r²SCAN predicts that an O atom (bonded to 3 In and 1 Ga; to 3 In without the defect; 3.58 Å from the defect) at an O vacancy (charge 0; the missing O was bonded to 2 In and 1 Zn; nearest metals In at 1.6 Å, In at 1.7 Å, Zn at 2.2 Å, Ga at 3.2 Å and Zn at 3.3 Å) in a-InGaZnO<sub>4</sub> at a low density of 5.24 g/cm³ (remark: such values missed their lab check; a learned potential made the glass) has a quadrupole coupling C_Q of ¹⁷O of 1.96 MHz and a field-gradient asymmetry η of 0.30.